Crystal	Space group	Method	Result
orthorhombic Ga2Rh3La3	Cmcm	DFT (r2SCAN)	mean imaginary part of the interband dielectric function from 800 to 2500 nm 47
orthorhombic IrMoTi3	Cmcm	DFT (r2SCAN)	plasma frequency ω_p 2.83 eV; square root of the mean-square Fermi velocity 3.73 ×10⁵ m/s; product of resistivity and mean free path 24.0 ×10⁻¹⁶ Ω m²; plasma frequency along the direction where it is lowest 2.14 eV; largest principal value of ω_p 3.16 eV; best-axis ρλ 18.9 ×10⁻¹⁶ Ω m²
Na2Ca3PuO6	C2/m	r2SCAN+U	number of 6d electrons per plutonium atom in filled states 1.5; VBM-referenced center of mass of the occupied Pu 6d partial DOS -3.01 eV; number of 5f electrons per plutonium atom in filled states 4.8; VBM-referenced center of mass of the occupied Pu 5f partial DOS -1.24 eV; number of 2p electrons per oxygen atom in filled states 5.2; VBM-referenced center of mass of the occupied O 2p partial DOS -2.23 eV
CaLaAu	P-62m	DFT (r2SCAN)	μ_0M_s 0.031 T; spin polarization ratio at the Fermi level 13 %